{"compound": "potassium tin selenide (K4Sn3Se8)", "space_group": "Ccce", "system": "neutral point defect Vac_{Se}", "method": "r2SCAN", "vacancy-induced change in total magnetic moment [Bohr magnetons]": 0.00}
{"compound": "titanium tin nitride (Ti2SnN)", "space_group": "P63/mmc", "system": "neutral point defect Vac_{N}", "method": "r2SCAN", "vacancy-induced change in total magnetic moment [Bohr magnetons]": 0.00}
{"compound": "Al2Ge2O7", "space_group": "C2/c", "system": "neutral point defect Vac_{O}", "method": "r2SCAN", "vacancy-induced change in total magnetic moment [Bohr magnetons]": 0.00}
{"compound": "Sr3Al2O6 (tristrontium aluminate)", "space_group": "R3c", "system": "neutral point defect Vac_{O}", "method": "r2SCAN", "vacancy-induced change in total magnetic moment [Bohr magnetons]": 0.00}